compound	space group	method	remark	ΔEf [eV per atom]
FrBiBr6	R-3, #148	HSE	-	-0.8
Cd4ZnSe5	I-4m2, #119	AM05	-	-0.6
Sr2RhAl	R3m, #160	rev-vdW-DF2	-	-0.4
TaNbAgNi	P4mm	rSCAN	-	0.1
VCrC	P3m1, #156	HSE	-	0.0
GaAl3AsSb3	Amm2	PBEsol+D3(BJ)	-	-0.1
Co3NiAl8	Pm-3m	PET-OMat-S (machine-learned potential)	-	-0.3
Ga6AlAsSb6	Imm2, #44	PET-MAD-S 1.6 (machine-learned potential)	-	-0.3
Sb2O2Se	I4/mmm, #139	SevenNet-0 (machine-learned potential)	-	-0.9
Cs2Rb2I3Br	Cm, #8	r²SCAN	-	-1.9
Cs2LiRhF6	P-3m1, #164	DFT-LDA	-	-2.6
Ca2AlGaTa2O10	C2, #5	DFT-LDA	doubtful: it includes the strain energy of another functional's geometry	-3.2
Ta2V3Cu	R-3m, #166	HSE	-	0.0
RbTaAs2	I-42d, #122	PET-MAD-S 1.6 (machine-learned potential)	-	-0.4
TaCr7	I4/mmm, #139	r²SCAN+rVV10	doubtful: a missing or small moment may come from starting with too little spin, or none	0.3
TiAlN2	I41/amd, #141	r²SCAN	-	-1.6
AgTaNbMo3	Cmm2	r²SCAN	-	0.1
BeZn3SeTe3	Pmm2, #25	r²SCAN+rVV10	-	-0.6
YWN3	P21/m, #11	DFT-LDA	-	-1.3
CsRbNa4Cu2S4	Cmmm, #65	GGA-PBEsol	-	-0.9
ZrTiGeS6	P3m1, #156	GGA-PBEsol	doubtful: it includes the strain energy of another functional's geometry	-1.1
WTaGe2Si2	Cm, #8	SevenNet-0 (machine-learned potential)	-	-0.3
Cd3ZnTe2S2	Pmm2, #25	vdW-DF-cx	-	-0.5
BaSrMgMoO6	F-43m, #216	r²SCAN	-	-2.9
NaLiH2S2	C2, #5	PBEsol+D3(BJ)	doubtful: it includes the strain energy of another functional's geometry	-0.8
In3Al2PSb4	R3m, #160	GAM	-	0.1
KNaRb2Se2	P4mm, #99	SevenNet-l3i5 (machine-learned potential)	-	-0.9
In3Al2N4Sb	Imm2, #44	PET-OMat-S (machine-learned potential)	-	-0.3
Ba2SnO4	Pbam	r²SCAN	-	-2.5
Ta5Pt	Cmmm, #65	HSE	doubtful: it includes the strain energy of another functional's geometry	-0.3
Ag2LiRhH6	Fm-3m, #225	vdW-DF3-opt1	-	0.0
LiSeAsS	Pm, #6	GGA-PBEsol	-	-0.6